Simulation summary

bare tetragonal SrTiO3(001), SrO-ended, ordered monolayer of the sulfonic acid C8H18O3S (R-SO3H → RSO3* + H*, R = octyl, H* on a surface anion), 2.2 molecules per nm², 2 per cell by rev-vdW-DF2 (remark: this kind of calculation missed its lab check; such changes were mostly too negative) => Φ_coated − Φ_uncoated (step in E_vac at zero band bending) 1.24 eV
pristine (110) surface of rutile SnO2, ordered monolayer of the carboxylic acid C12H25NO2 (R-COOH → RCOO* + H*, R = 11-aminoundecyl, H* on a surface anion), Γ = 4.66 molecules nm⁻², 2/cell by BEEF-vdW on rev-vdW-DF2 geometries (remark: this kind of calculation missed its lab check; sensitive to the slab's thickness; such changes were mostly too negative; not every molecule is bonded to the surface; protons moved, so the layer isn't quite the equation's product) => Φ_coated − Φ_uncoated (step in E_vac at zero band bending) -3.13 eV